Computed values

ordered CdTe0.2S0.8 (space group I-4m2); HSE06+D3; calculated band gap Eg 1.44 eV; vs lab value: CdTe0.2S0.8 (alloy, wurtzite, P63mc): optical gap 2.0 eV (film, direct allowed transition, optical transmission)
MnPdSb6 (space group C2/m); r2SCAN; volume 26.9 Å^3/atom